Compound & Symmetry & Method & Net moment [μB/atom] \\
\hline
cubic Hf$_{3}$BiN & Pm$\bar{3}$m & PBE & 0.00 \\
cubic MnCo & Pm$\bar{3}$m & PBE & 2.02 \\
cubic KNbN$_{2}$ & Fd$\bar{3}$m & PBE & 0.00 \\
LaSeCl & P-62m & PBE & 0.00 \\
hexagonal RbVCl$_{3}$ & P6$_{3}$/mmc & HSE06+D3 & 0.00 \\
orthorhombic CrVO$_{3}$F & Amm2 & r2SCAN+U & 0.67 \\
orthorhombic Ca$_{2}$Ir$_{5}$B$_{4}$ & Fmmm & PBE & 0.00 \\
FrAgAt2 & I-4m2 & r2SCAN+rVV10 & 0.00 \\
orthorhombic Y$_{2}$TiO$_{5}$ & Pnma & HSE06 & 0.00 \\
CsSrSb & P4/nmm & HSEsol & 0.00 \\
Ba2AuBi & Fm-3m & r2SCAN & 0.00 \\
tetragonal Tl$_{3}$BaCl$_{5}$ & I4/mmm & r2SCAN+rVV10 & 0.00 \\